Simulation summary

Crystal & System & Method & Remark & Result \\
\hline
reaction AlH(CH3)2* → Al(CH3)2* + H* on Al-terminated γ-TiAl(110) precovered with 17.5 Al per nm² & periodic surface cell of 1.37 square nanometres & harmonic transition-state theory on rev-vdW-DF2 & this method missed its lab check on clean surfaces' barriers; an adsorbed state may be short-lived & log10 of the forward rate coefficient in s⁻¹ at 200 °C 8.8; log10 of the forward rate coefficient in s⁻¹ at 300 °C 9.7; log10 of the forward rate coefficient in s⁻¹ at 400 °C 10.4; log10 of the reverse rate constant in s⁻¹ at 300 °C, per site at unit coverages 11.6 \\
elementary step SiCl$_3$(ads) → SiCl$_2$(ads) + Cl(ads) on SiCl-precovered (5.7 nm⁻²) δ-Ni$_2$Si(100) with Ni termination, indexed in the b < a < c setting & periodic surface cell of 1.05 square nanometres & harmonic transition-state theory on optB88-vdW//rev-vdW-DF2 & the same calculation in rev-vdW-DF2 missed its lab check on clean surfaces' barriers; the layer rearranges into a higher form than its reference, and a lower one may exist & log10 of the forward rate coefficient in s⁻¹ at 200 °C 11.7; log10 of the forward rate coefficient in s⁻¹ at 300 °C 11.9; log10 of the forward rate coefficient in s⁻¹ at 400 °C 12.0; log10 of the reverse rate constant in s⁻¹ at 300 °C, per site at unit coverages 5.9 \\
reaction Rh(Cp)* + O* → Rh(cyclo[CCHCHCHCH])* + OH* on Rh(100) & - & harmonic transition-state theory on RPBE//rev-vdW-DF2 & - & common logarithm of the rate constant of the forward reaction in s⁻¹ per site, at 200 °C and unit coverages -4.3; common logarithm of the rate constant of the forward reaction in s⁻¹ per site, at 300 °C and unit coverages -1.4; common logarithm of the rate constant of the forward reaction in s⁻¹ per site, at 400 °C and unit coverages 0.6 \\
Ir(acac)(CO)$_2$* → Ir(acac)(CO)* + CO* on Ir(211) (Al precoverage 4.4 nm⁻²) & 1.82 nm² cell, acac: acetylacetonate & harmonic transition-state theory on rev-vdW-DF2 & this method missed its lab check on clean surfaces' barriers; an adsorbed state may be short-lived; only an estimate, as no saddle converged; may be too fast, as any rise to the separated fragments isn't counted & log10 of the forward rate coefficient in s⁻¹ at 200 °C 2.2; log10 of the forward rate coefficient in s⁻¹ at 300 °C 3.9; log10 of the forward rate coefficient in s⁻¹ at 400 °C 5.0 \\
BH$_2$N(C(CH$_3$)(NCH$_3$))(CH$_3$)* → BHN(C(CH$_3$)(NCH$_3$))(CH$_3$)* + H* on the Ru(0001) surface & - & harmonic transition-state theory on RPBE//rev-vdW-DF2 & a lower, chelated state may have been missed & log10 of the forward rate coefficient in s⁻¹ at 200 °C 12.3; log10 of the forward rate coefficient in s⁻¹ at 300 °C 12.5; log10 of the forward rate coefficient in s⁻¹ at 400 °C 12.7 \\
reaction (MeCp)* → cyclo[C(CH2)CHCHCHCH]* + H* on Al-terminated D023-ZrAl3(110) & - & harmonic transition-state theory on r2SCAN+rVV10//rev-vdW-DF2 & the same calculation in rev-vdW-DF2 missed its lab check on barriers & log10 of the forward rate coefficient in s⁻¹ at 200 °C -0.8; log10 of the forward rate coefficient in s⁻¹ at 300 °C 1.5; log10 of the forward rate coefficient in s⁻¹ at 400 °C 3.1; log10 of the reverse rate constant in s⁻¹ at 300 °C, per site at unit coverages 3.7 \\
the reaction MoOCl4* → MoCl4* + O* on Si-terminated tetragonal MoSi2(112) precovered with 5.6 I per nm² & 1.24 nm² cell & harmonic transition-state theory on rev-vdW-DF2 & this method missed its lab check on clean surfaces' barriers; the surface itself rearranges; the layer rearranges into a higher form than its reference, and a lower one may exist; the barrier may be too high, as the path starts above the reactants' lowest state; the search may have missed a lower arrangement of the layer; may be too fast, as any rise to the separated fragments isn't counted & log10 of the forward rate coefficient in s⁻¹ at 200 °C -4.8; log10 of the forward rate coefficient in s⁻¹ at 300 °C -1.9; log10 of the forward rate coefficient in s⁻¹ at 400 °C 0.2 \\
Ti(CH$_3$)Cl$_2$* → TiCl$_2$* + CH$_3$* on the Si/Ti-terminated C54-TiSi$_2$(131) surface, indexed with a < b < c & - & harmonic transition-state theory on RPBE//rev-vdW-DF2 & - & log10 of the forward rate coefficient in s⁻¹ at 200 °C 6.9; log10 of the forward rate coefficient in s⁻¹ at 300 °C 7.8; log10 of the forward rate coefficient in s⁻¹ at 400 °C 8.4; log10 of the reverse rate constant in s⁻¹ at 300 °C, per site at unit coverages 8.2 \\
reaction CCHCC* → CHCC* + C* on theta-CuAl$_2$(101) with mixed Al/Cu termination & - & harmonic transition-state theory on r2SCAN+rVV10//rev-vdW-DF2 & the same calculation in rev-vdW-DF2 missed its lab check on barriers; the surface itself rearranges & log10 of the forward rate coefficient in s⁻¹ at 200 °C 3.6; log10 of the forward rate coefficient in s⁻¹ at 300 °C 5.4; log10 of the forward rate coefficient in s⁻¹ at 400 °C 6.6; log10 of the reverse rate constant in s⁻¹ at 300 °C, per site at unit coverages 3.5 \\
the reaction AlHI* → AlI* + H* on Al/Cu-terminated η2-CuAl(001) (axes b < c < a) & - & harmonic transition-state theory on RPBE//rev-vdW-DF2 & - & log10 of the forward rate coefficient in s⁻¹ at 200 °C 6.4; log10 of the forward rate coefficient in s⁻¹ at 300 °C 7.6; log10 of the forward rate coefficient in s⁻¹ at 400 °C 8.5; log10 of the reverse rate constant in s⁻¹ at 300 °C, per site at unit coverages 8.2 \\
reaction Al(EtCp)Cl2* → AlCl2* + (EtCp)* on Al-terminated Ni2Al3(10-11) & - & harmonic transition-state theory on r2SCAN+rVV10//rev-vdW-DF2 & the same calculation in rev-vdW-DF2 missed its lab check on barriers & log10 of the forward rate coefficient in s⁻¹ at 200 °C 7.3; log10 of the forward rate coefficient in s⁻¹ at 300 °C 8.1; log10 of the forward rate coefficient in s⁻¹ at 400 °C 8.6; log10 of the reverse rate constant in s⁻¹ at 300 °C, per site at unit coverages 6.8; log10 of the reaction probability per gas-surface collision at 300 °C 0.0 \\
reaction AlH(iPr-amd)* → AlH* + iPr-amd* on Co(0001) & iPr-amd: N,N'-diisopropylacetamidinate & harmonic transition-state theory on RPBE//rev-vdW-DF2 & - & log10 of the forward rate coefficient in s⁻¹ at 200 °C 6.1; log10 of the forward rate coefficient in s⁻¹ at 300 °C 7.2; log10 of the forward rate coefficient in s⁻¹ at 400 °C 8.1 \\
MoCl$_4$* → MoCl$_3$* + Cl* on Mo(321) precovered with 7.2 CO/nm² & periodic surface cell of 1.11 square nanometres & harmonic transition-state theory on optB88-vdW//rev-vdW-DF2 & the same calculation in rev-vdW-DF2 missed its lab check on clean surfaces' barriers; the layer rearranges into a higher form than its reference, and a lower one may exist; only an estimate, as no saddle converged; may be too fast, as any rise to the separated fragments isn't counted; further bonds break past the saddle & log10 of the forward rate coefficient in s⁻¹ at 200 °C 8.1; log10 of the forward rate coefficient in s⁻¹ at 300 °C 8.9; log10 of the forward rate coefficient in s⁻¹ at 400 °C 9.4; decadic logarithm of the reactive sticking coefficient at 300 °C in the absence of blocking by the layer 0.0 \\
the reaction Ni(EtCp)* → Ni(cyclo[C(CHCH3)CHCHCHCH])* + H* on Ni/Si-terminated NiSi(010) (axes b < a < c) & - & harmonic transition-state theory on r2SCAN+rVV10//rev-vdW-DF2 & the same calculation in rev-vdW-DF2 missed its lab check on barriers; the barrier may be too low, as DFT didn't follow the whole path & log10 of the forward rate coefficient in s⁻¹ at 200 °C 7.1; log10 of the forward rate coefficient in s⁻¹ at 300 °C 8.2; log10 of the forward rate coefficient in s⁻¹ at 400 °C 8.9 \\
Cl loss from adsorbed CoCl$_2$ to give CoCl* and Cl* on the Co/Si termination of CoSi(100) after preadsorption of 5.1 I atoms nm⁻² & periodic surface cell of 1.17 square nanometres & harmonic transition-state theory on r2SCAN+rVV10//rev-vdW-DF2 & the same calculation in rev-vdW-DF2 missed its lab check on clean surfaces' barriers; the energy of spin polarization is rev-vdW-DF2's; the layer rearranges into a higher form than its reference, and a lower one may exist; the search may have missed a lower arrangement of the layer; the slab's lower magnetic state isn't used & log10 of the forward rate coefficient in s⁻¹ at 200 °C 5.7; log10 of the forward rate coefficient in s⁻¹ at 300 °C 6.9; log10 of the forward rate coefficient in s⁻¹ at 400 °C 7.7; log10 of the reverse rate constant in s⁻¹ at 300 °C, per site at unit coverages 8.0 \\
the reaction Co(acac)2* → Co(acac)* + acac* on Al/Co-terminated CoAl(110) & acac: acetylacetonate & harmonic transition-state theory on RPBE//rev-vdW-DF2 & the program warned about an electronic state; the reactant is unbound in this method, so this means little & log10 of the forward rate coefficient in s⁻¹ at 200 °C 6.7; log10 of the forward rate coefficient in s⁻¹ at 300 °C 8.2; log10 of the forward rate coefficient in s⁻¹ at 400 °C 9.2 \\
the reaction Ni(CH2CHCH)* → Ni* + CH2CHCH* on Al-terminated NiAl(100) & - & harmonic transition-state theory on r2SCAN+rVV10//rev-vdW-DF2 & the same calculation in rev-vdW-DF2 missed its lab check on barriers & log10 of the forward rate coefficient in s⁻¹ at 200 °C 6.3; log10 of the forward rate coefficient in s⁻¹ at 300 °C 7.5; log10 of the forward rate coefficient in s⁻¹ at 400 °C 8.3; log10 of the reverse rate constant in s⁻¹ at 300 °C, per site at unit coverages 10.2 \\
surface reaction Al(CH3)2(ads) + WBr5(ads) → Al(CH3)2Br(ads) + WBr4(ads) on W(110) & - & harmonic transition-state theory on rev-vdW-DF2 & this method missed its lab check on barriers; the saddle is mainly another motion than the bond's breaking; a reactant or product has no intact minimum; further bonds break past the saddle & common logarithm of the rate constant of the forward reaction in s⁻¹ per site, at 200 °C and unit coverages 10.7; common logarithm of the rate constant of the forward reaction in s⁻¹ per site, at 300 °C and unit coverages 10.9; common logarithm of the rate constant of the forward reaction in s⁻¹ per site, at 400 °C and unit coverages 11.1 \\
reaction Si3H8* → SiH3SiH2SiH2* + H* on Si-terminated MnP-type RhSi(011) (axes b < a < c) precovered with 4.4 CH2CHCH2 per nm² & periodic surface cell of 1.58 square nanometres & harmonic transition-state theory on r2SCAN+rVV10//rev-vdW-DF2 & the same calculation in rev-vdW-DF2 missed its lab check on clean surfaces' barriers; the layer rearranges into a higher form than its reference, and a lower one may exist & log10 of the forward rate coefficient in s⁻¹ at 200 °C -4.4; log10 of the forward rate coefficient in s⁻¹ at 300 °C -1.6; log10 of the forward rate coefficient in s⁻¹ at 400 °C 0.4; decadic logarithm of the reactive sticking coefficient at 300 °C in the absence of blocking by the layer -14.3 \\
reaction Hf(cyclo[CCHCHCHCH])Cl* → Hf(cyclo[CCHCHCHCH])* + Cl* on Hf/N-terminated HfN(100) & - & harmonic transition-state theory on optB88-vdW//rev-vdW-DF2 & the same calculation in rev-vdW-DF2 missed its lab check on barriers & log10 of the forward rate coefficient in s⁻¹ at 200 °C 0.4; log10 of the forward rate coefficient in s⁻¹ at 300 °C 2.5; log10 of the forward rate coefficient in s⁻¹ at 400 °C 4.1; log10 of the reverse rate constant in s⁻¹ at 300 °C, per site at unit coverages 9.8 \\
RuF5(ads) → RuF4(ads) + F(ads) over F-precovered (10.3 per nm²) Ru/Si-terminated RuSi(110) of the CsCl type & supercell area of 0.97 nm² & harmonic transition-state theory on RPBE//rev-vdW-DF2 & the surface itself rearranges; the layer rearranges into a lower form than its reference; an adsorbed state may be short-lived; the layer has a lower arrangement that the search missed; counts from the reactant's rearranged layer; the top may be too high, as its layer is in a higher form than the reactant's; the search may have missed a lower arrangement of the layer; may include a further rebuilding of the surface; the layer is metastable; no saddle was found on the path; may be too fast, as any rise to the separated fragments isn't counted & log10 of the forward rate coefficient in s⁻¹ at 200 °C 12.4; log10 of the forward rate coefficient in s⁻¹ at 300 °C 12.7; log10 of the forward rate coefficient in s⁻¹ at 400 °C 13.0 \\
reaction Co(tmeda)Cl2* + Si* → Co(tmeda)Cl* + SiCl* on Si-terminated CoSi2(111) & tmeda: tetramethylethylenediamine & harmonic transition-state theory on RPBE//rev-vdW-DF2 & the barrier may be too low, as DFT didn't follow the whole path; a lower minimum lies just before the saddle & common logarithm of the rate constant of the forward reaction in s⁻¹ per site, at 200 °C and unit coverages 9.9; common logarithm of the rate constant of the forward reaction in s⁻¹ per site, at 300 °C and unit coverages 10.1; common logarithm of the rate constant of the forward reaction in s⁻¹ per site, at 400 °C and unit coverages 10.2 \\
RuCl(CO)(ads) → Ru(CO)(ads) + Cl(ads) on RuAl(110) with mixed Al/Ru termination & - & harmonic transition-state theory on rev-vdW-DF2 & this method missed its lab check on barriers & log10 of the forward rate coefficient in s⁻¹ at 200 °C 7.4; log10 of the forward rate coefficient in s⁻¹ at 300 °C 8.4; log10 of the forward rate coefficient in s⁻¹ at 400 °C 9.2; log10 of the reverse rate constant in s⁻¹ at 300 °C, per site at unit coverages 12.4 \\
the reaction Mo(NH2)Cl5* + H* → Mo(NH2)Cl4* + HCl* on Mo/N-terminated β-Mo2N(001) & - & harmonic transition-state theory on r2SCAN+rVV10//rev-vdW-DF2 & the same calculation in rev-vdW-DF2 missed its lab check on barriers; may include the slab's own magnetism; a much lower path may exist; only an estimate, as no saddle converged & common logarithm of the rate constant of the forward reaction in s⁻¹ per site, at 200 °C and unit coverages -4.2; common logarithm of the rate constant of the forward reaction in s⁻¹ per site, at 300 °C and unit coverages -1.3; common logarithm of the rate constant of the forward reaction in s⁻¹ per site, at 400 °C and unit coverages 0.8; log10 of the reverse rate constant in s⁻¹ at 300 °C, per site at unit coverages -10.3 \\